{"formula": "α-cristobalite SiO2(101) with 4.9 single silanols per nm²", "case": "band of the Si-O stretch of OH bonded to Si (one mode per cell) at the reacting site after the step O-H* + InMe3 → O-InMe2* + CH4, 1.6 nm² cell", "xc": "rev-vdW-DF2", "remark": "such values missed their lab check in r2SCAN+rVV10; the product may have lower forms", "harmonic vibrational wavenumber ν̃ [cm^-1]": 894}
{"formula": "amorphous In-Ga-Zn oxide (In:Ga:Zn = 5:1:6)", "case": "In atom (bonded to 6 O; 2.67 Å from the defect) at interstitial H (charge +1; as a hydroxyl; nearest metals In at 2.4 Å, Zn at 2.5 Å, In at 2.6 Å, In at 2.7 Å and In at 3.0 Å)", "xc": "LAK on r²SCAN geometries", "remark": "such values missed their lab check, which had only other elements; a learned potential made the glass", "C_Q(¹¹⁵In) [MHz]": 236}
{"formula": "a bilayer of GaSe-type In2SSe (S-In-In-Se from the bottom) on GaSe-type In2SSe (Se-In-In-S from the bottom) in AbbA BccB stacking", "case": "sites lettered from the bottom, anions in capitals", "xc": "rev-vdW-DF2", "remark": "not checked against measurements", "E_VBM − E_vac (top side) [eV]": -5.947, "E_CBM w.r.t. the vacuum above the top surface [eV]": -4.818}
{"formula": "ZnF2 surface with (110) orientation", "case": "reaction Zn* + 2 F* + 2 Hdmae(g) → Zn vacancy + Zn(dmae)2(g) + 2 HF(g) (dmae = 2-dimethylaminoethoxide) at a top Zn atom (originally bonded to 5 F), lateral cell area of 1.65 nm²", "xc": "HSE06-D3(BJ)//r²SCAN+rVV10", "remark": "r2SCAN+rVV10 missed its lab check on which materials etch", "energy of the overall reaction per atom removed [eV]": 3.25}
{"formula": "W", "sg": "Im-3m", "case": "adsorbed Cl* on the (110) facet, unreconstructed vicinal (5 4 -1) face with terraces 11.6 Å across, ledges along [1-11] decorated with one Cl per 8.2 Å, each binding to 2 W of the edge row", "xc": "r²SCAN+rVV10 on rescaled PBEsol geometries", "remark": "not checked against measurements", "energy relative to the most stable terrace site [eV]": -0.67}
{"formula": "amorphous In-Ga-Zn oxide (In:Ga:Zn = 1:4:1)", "case": "Ga atom (bonded to 4 O; to 5 O without the defect; 2.23 Å from the defect) at an O vacancy (charge +2; the missing O was bonded to 1 In and 3 Ga; nearest metals Ga at 2.1 Å, Ga at 2.2 Å, Ga at 2.3 Å, In at 2.5 Å and Ga at 3.1 Å)", "xc": "LAK on r²SCAN geometries", "remark": "such values missed their lab check; a learned potential made the glass; includes a lasting rearrangement of the glass", "⁷¹Ga quadrupole coupling constant (C_Q) [MHz]": 11.7}
{"formula": "m-ZrO2", "case": "(Ga_Zr + N_O) complex, charge +3, spin 1/2, on the O site with 3 Zr at a mean 2.09 Å, about C1 symmetry, nucleus: Zr with 6 O at 2.00 to 2.29 Å and 1 N at 2.79 Å, 2.79 Å from the atom with the most spin", "xc": "DD-PBE0 on HSE06 geometries", "remark": "the isotropic part is numerically unsure by about 3 MHz; the isotropic part lacks core polarization", "⁹¹Zr isotropic hyperfine coupling constant [MHz]": 6.70}
{"formula": "a-InGaZnO4 with 6.9 surface OH sites per nm²", "case": "band of the symmetric N-C stretch of CH2 bonded to C and N (mixed with the C-C stretch of CH3 bonded to C; rock of CH3 bonded to C; the higher in wavenumber of 2 such; one mode per cell) at the reacting site before the step O-SiH2(NEt2)* + H2O → O-SiH2(OH)* + HNEt2 (earlier: SiH2(NEt2)2 binds at O-H and loses NEt2 as HNEt2), lateral cell size 1.2 nm²", "xc": "r²SCAN+rVV10", "remark": "such values missed their lab check in r2SCAN+rVV10; one small patch, and a learned potential made the glass", "harmonic vibrational wavenumber ν̃ [cm^-1]": 1039}
{"formula": "zinc-blende SiGe", "sg": "F-43m", "case": "W_i center, an ordered alloy, charge +1, spin 1/2, about C3v symmetry, nucleus: Si with 4 Ge at 2.40 to 2.43 Å and 1 W at 2.52 Å, 2.52 Å from the atom with the most spin", "xc": "r²SCAN on HSE06 geometries", "remark": "sensitive to the k-mesh; rough, as it's sensitive to the k-mesh; the isotropic part lacks core polarization", "isotropic ²⁹Si hyperfine parameter A_iso [MHz]": 41.6, "axial spin-dipolar term b of the ²⁹Si A-tensor (A∥ = a_iso + 2b) [MHz]": -0.63}
{"formula": "amorphous 2:3:1 indium-gallium-zinc oxide", "case": "Zn atom (neighbours O at 1.88, 1.94, 1.97 and 2.07 Å; nearest metal Zn at 2.65 Å; 2.69 Å from the defect) at interstitial H (charge +1; as a hydroxyl; nearest metals Zn at 2.5 Å, In at 2.7 Å, Zn at 2.7 Å, In at 2.8 Å and Ga at 3.1 Å)", "xc": "HSE06 ΔSCF on r²SCAN geometries", "remark": "not checked against measurements; a learned potential made the glass; includes a lasting rearrangement of the glass; without the cell's charged background, about 0.2 eV higher per unit of positive charge", "Zn 2p XPS binding energy shift vs. the mean over Zn atoms in the defect-free film [eV]": -0.25}
{"formula": "Ru(CH2CHCHCH2)(PhEt) adsorbed on Ru(0001) precovered with 3.8 NH per nm²", "case": "1.59 nm² cell, PhEt: ethylbenzene", "xc": "rev-vdW-DF2", "remark": "a bond is so stretched that an adsorbate may be little more than its pieces", "r(Ru–H) within the adsorbate [Å]": 1.91, "r(C–H) within the adsorbate [Å]": 1.16}
{"formula": "inward diffusion of S at the ferromagnetic Co(0001) surface", "case": "2.1 S nm⁻², incorporation from the most stable surface site into the most stable subsurface site (2.15–4.3 Å deep)", "xc": "r²SCAN+rVV10 + harmonic transition-state theory on rescaled rev-vdW-DF2 geometries and vibrations", "remark": "not checked against measurements; the saddle leads to a state with a displaced host atom", "log10 k (k in s⁻¹) at 200 °C": -38.6, "log10 k (k in s⁻¹) at 300 °C": -29.7, "log10 k (k in s⁻¹) at 400 °C": -23.4}
{"formula": "Ni3Al", "sg": "Pm-3m", "case": "V_Al–I complex, nearest neighbors of I: 12 Ni", "xc": "PBEsol on rescaled r²SCAN geometries", "remark": "not checked against measurements; run without spin, though r2SCAN would give the crystal moments; the lowest interstitial has a host atom off its site, which may take a high barrier to reach; in the undisturbed crystal it would dissolve less, bind to vacancies much more strongly and perhaps move faster; the small cell strains the interstitial, raising its energy", "E_b of interstitial I to the vacancy (no ZPE, E_b > 0 for attraction) [eV]": 6.71, "I–vacancy binding energy (relative to interstitial I, positive for attraction, with r2SCAN ZPE correction) [eV]": 6.71}
{"formula": "β-Si3N4(10-10) with surface group densities of 4.5 nm⁻² for NH2 and 4.5 nm⁻² for NH", "case": "etch step (*N)3SiF + HF(g) + H2O(g) → (*N)2SiF2 + *NH + H2O(g) (HF breaking the Si-N back bond, with H2O as the proton's relay), periodic slab with a lateral area of 1.32 nm²", "xc": "r²SCAN+rVV10", "remark": "not checked against measurements", "energy of the separated products relative to the separated reactants [eV]": -0.47, "reaction energy ΔE at the most favourable site found (isolated reactants to isolated products) [eV]": -0.69}
{"formula": "otherwise H-terminated Ge(110)", "case": "reaction Si3H8(g) → Si3H7* + H* (dissociative adsorption) at two bonded surface atoms (bare Ge and bare Ge), 1.36 nm² slab cell", "xc": "HSE06-D3(BJ)//r²SCAN+rVV10 with a ωB97M-V cluster correction", "remark": "not checked against measurements", "energy of adsorption before reaction, with negative values for bound states [eV]": -0.66, "reaction energy relative to the separated reactants [eV]": -1.97}
{"formula": "SiF2CH3(ads) → SiFCH3(ads) + F(ads) on clean Si-terminated ZrSi2(021), axes c < a < b", "xc": "rev-vdW-DF2", "remark": "this method missed its lab check", "barrier height from the adsorbed reactant to the transition state [eV]": 1.06}
{"formula": "dissociation step Mo(NH3)(CO)5(ad) → Mo(CO)5(ad) + NH3(ad) on β-Mo2N(001) with mixed Mo/N termination", "xc": "harmonic transition-state theory on r²SCAN+rVV10//rev-vdW-DF2", "remark": "the same calculation in rev-vdW-DF2 missed its lab check on barriers; the program warned about an electronic state; only an estimate, as no saddle converged; further bonds break past the saddle", "log10 of the site-normalized backward rate constant in s⁻¹ at unit coverages, 300 °C": -4.4}
{"formula": "Mo", "sg": "Im-3m", "case": "(100) cleavage through a layer of substitutional Ta on Mo sites, 2.52 Ta atoms/nm² (1 per 4 primitive surface cells), charge-neutral supercell, cleaved between atomic layers 1.58 Å apart", "xc": "r²SCAN+rVV10 on r²SCAN geometries", "remark": "not checked against measurements; may be of another magnetic state; r2SCAN probably overstates the clean faces' magnetism", "change in unrelaxed cleavage energy per Ta atom with respect to the pristine crystal [eV]": 0.14, "maximum traction under rigid separation (estimated at the r2SCAN peak-traction opening) [GPa]": 45.1, "relative change in cohesive strength vs. the pure crystal (estimated at the r2SCAN peak-stress separation) [%]": 1.2}
{"formula": "amorphous In-Ga oxide (In:Ga = 3:1)", "case": "O atom (bonded to 3 In and 1 Ga at 1.87 to 2.36 Å), defect-free, quenched sample 8", "xc": "LAK on r²SCAN geometries", "remark": "such values missed their lab check; a learned potential made the glass; the sign means little, as η is near 1", "¹⁷O QCC (C_Q) [MHz]": -1.75}
{"formula": "MoC", "sg": "P-6m2", "case": "V_C–F complex, F adjacent to 6 Mo and 8 C", "xc": "r2SCAN meta-GGA", "remark": "rough, from a coarse k-mesh", "Ω_rel [Å³]": 2.2}
{"formula": "Si", "case": "Cl_Si center, charge 0, spin 1/2, about C1 symmetry, nucleus: Si with 4 Si at 2.35 to 2.36 Å, 3.63 Å from the atom with the most spin", "xc": "HSE06 hybrid DFT", "remark": "may be spin-contaminated; the isotropic part lacks core polarization", "isotropic ²⁹Si hyperfine parameter A_iso [MHz]": -42.8, "axial spin-dipolar term b of the ²⁹Si A-tensor (A∥ = a_iso + 2b) [MHz]": -3.42}
{"formula": "3C-SiC", "sg": "F-43m", "case": "Cu on Si's site, charge -1, 2 unpaired electrons, no free-carrier scattering, 1e20 defects/cm³", "xc": "PBEsol (partly with r²SCAN force constants) + T-matrix and Boltzmann transport", "remark": "the same calculation in r2SCAN missed its lab check on dopants that give free carriers; leaves out scattering by the defect's spin or reorientation; rough, as its electronic state depends on the k-points; sensitive to a small gap between the defect's levels", "average defect scattering rate of 2 THz phonons from mass contrast alone [ns⁻¹]": 0.14, "average defect scattering rate of 3 THz phonons from mass contrast alone [ns⁻¹]": 0.86, "average defect scattering rate of 4 THz phonons from mass contrast alone [ns⁻¹]": 3.9, "average defect scattering rate of 6 THz phonons from mass contrast alone [ns⁻¹]": 66, "average defect scattering rate of 8 THz phonons from mass contrast alone [ns⁻¹]": 95, "average defect scattering rate of 12 THz phonons from mass contrast alone [ns⁻¹]": 44}
{"formula": "bare, unpassivated (001) surface of the monoclinic polymorph of HfO2", "case": "C atom (in C5HF6O2; bonded to O and 2 C) of reacted hexafluoroacetylacetone (enol) (split into C5HF6O2 (on Hf and O) and H (on O)), coverage = 0.95/nm2", "xc": "r²SCAN+rVV10", "remark": "the surface is metastable, as it has a lower form; other products may be lower", "length of the C–O bond [Å]": 1.34, "shortest C–C bond length [Å]": 1.34, "maximum bond distance r_max(C–C) [Å]": 1.51, "perpendicular height above the outermost heavy atom of the adsorbate-free substrate [Å]": 2.1}
{"formula": "product complex of the gas-phase ligand exchange Zr(N(CH3)2)4 + Al(CH3)3 → Zr(N(CH3)2)3(CH3) + Al(N(CH3)2)(CH3)2", "case": "spin singlet", "xc": "ωB97X-D3(BJ)", "Al–N separation for the bond created by the reaction [Å]": 1.92, "Mayer bond order (MBO) of the Al–N bond created during the reaction": 0.62}